Calculated properties

crystal; space group; method; remark; magnetic moment [μB/atom]
rock-salt chromium nitride; -; DFT-LDA; not the ground state; 1.10
Sr4FeWO8; Cmmm; DFT (r2SCAN); -; 0.00